YRh5 (P6/mmm)
functional: DFT (r2SCAN)
mass density: 10.04 g/cc
energy relative to the most stable decomposition products: 79 meV/atom
energy of cohesion: 5.54 eV per atom
N(EF): 1.16 per eV per atom

Mn2AlB2 MAB phase, nonmagnetic calculation
functional: DFT (r2SCAN)
mass density: 5.96 g/cc
energy of cohesion: 4.83 eV per atom
N(EF): 0.52 per eV per atom

Y3GaN2 (P6_3/mmc)
functional: DFT (r2SCAN)
mass density: 5.59 g/cc
energy relative to the most stable decomposition products: 117 meV/atom
energy of cohesion: 5.57 eV per atom
N(EF): 0.33 per eV per atom

Ba2CuO2Se (P4/mmm)
functional: DFT (r2SCAN)
mass density: 6.18 g/cc
energy relative to the most stable decomposition products: 18 meV/atom
energy of cohesion: 4.72 eV per atom
N(EF): 0.14 per eV per atom